compound  case  method  minimum I–Al interatomic distance in charge state 0 [Å]  I off-site displacement, q = 0 [Å]
luzonite-type Ga3AlAs4  As-site I, an ordered alloy  DD-RSH-CAM  2.71  0.14